With ensemble Monte Carlo (on r²SCAN's valleys corrected by HSE06), we obtain for rhombohedral gallium germanium telluride [R-3m] an electron v_d (20 kV/cm) of 0.512 10⁷ cm/s.
Calculations on hexagonal In2TeSe [P-6m2] with ensemble Monte Carlo (on r²SCAN's valleys corrected by HSE06) yield an electron v_d (20 kV/cm) of 0.959 10⁷ cm/s.
Calculations on Ga2Te5 [I4/m] with ensemble Monte Carlo (on r²SCAN's valleys corrected by HSE06) (remark: with couplings borrowed from higher states) yield an electron v_d (20 kV/cm) of 0.539 10⁷ cm/s.
Calculations on monoclinic Cu2ZnSiSe3S [Cm] with ensemble Monte Carlo (on r²SCAN's valleys corrected by HSE06) yield an electron v_d (20 kV/cm) of 1.392 10⁷ cm/s.
Calculations on rhombohedral GaSiTe [R-3m] with ensemble Monte Carlo (on r²SCAN's valleys corrected by HSE06) (remark: with couplings borrowed from higher states) yield an electron v_d (20 kV/cm) of 0.476 10⁷ cm/s.